hybrid DFT (HSE06) gives tetragonal YAsSb (P4/nmm) a calculated bandgap energy of 0.00 eV.

DFT (r2SCAN) predicts that rhombohedral Ta₃WS₆ (R3) has an average volume per atom of 17.6 Å³/atom.

Experiment gives unstrained GaSb (zincblende, F-43m) a density of 5.614 g/cm³. DFT (r2SCAN) predicts that gallium antimonide-I (-2.4% biaxial strain parallel to (001)) has a density of 5.673 g/cm^3, a ⟨d_NN⟩ of 2.632 Å, a smallest first-neighbour distance of gallium of 2.632 Å, a largest Ga–ligand distance in the first coordination shell of 2.632 Å and an out-of-plane strain ε_⊥ for the (001) orientation of 2.023 %.

DFT (r2SCAN) gives orthorhombic W₄Pd (Fmmm) a D(E) averaged from about 0.2 eV below to about 0.2 eV above E_F of 0.539 states/eV per atom.

DFT (r2SCAN) predicts that monoclinic InGa₅P₂As₄ (Pm) has an average volume per atom of 22.8 Å³/atom.

vdW-DF2 gives AlO (Imm2) (-2% biaxial strain in the (010) plane) a harmonic average of the effective mass of holes over crystal directions of 1.557 m0, a total energy per atom referenced to zero strain of 8.462 meV/atom and a mean in-plane stress (negative in compression) of -4.422 GPa.

DFT (r2SCAN) gives orthorhombic HfScRu (Pmmm) an E_f of -0.48 eV per atom.

rev-vdW-DF2 predicts that monoclinic RePtS₂Se₂ (Pm) has a Re-site bond length averaged over the 6 nearest neighbours of 2.463 Å.

AM05 predicts that tetragonal Na₂ScH₅ (P4/mmm) has a calculated bandgap energy of 1.33 eV.

DFT (r2SCAN) gives monoclinic ordered Sc₄Pt₂CuZn₀.₅Cd₀.₅ (P2/m) ((001) in-plane biaxial strain of -2.4%, no out-of-plane cell relaxation) a ⟨d_NN⟩ of 2.751 Å, a smallest first-neighbour distance of platinum of 2.735 Å and a largest Pt–ligand distance in the first coordination shell of 3.291 Å.

r²SCAN+D3(BJ) predicts that rhombohedral Bi₄Se₃ (R-3m) has a cell length a of 4.261 Å, a lattice parameter c of 82.31 Å, a density of 8.258 g/cm^3 and a ⟨d_NN⟩ of 2.941 Å.

DFT (PBEsol) gives hexagonal W₂Ir₃Pt₃ (P-6m2) an E_f of -0.24 eV per atom.

DFT (r2SCAN) predicts that tetragonal V₂CrIr₂CuGa₂ (P-4m2) has a calculated bandgap energy of 0.00 eV.

hybrid DFT (HSE06) gives tetragonal KNaPo (P4/nmm) a calculated minimum direct band gap of 1.915 eV and a median photon energy of the optical transitions of 4.995 eV.

r²SCAN+rVV10 predicts that LaW2Si2C (P4/mmm) has a D(E) averaged from about 0.2 eV below to about 0.2 eV above E_F of 0.373 states/eV per atom.

PBEsol+D3(BJ) gives tetragonal AgCuBi (I4/mmm) (at the lattice parameters of AgCuSn) a D(E) averaged from about 0.2 eV below to about 0.2 eV above E_F of 0.363 states/eV per atom.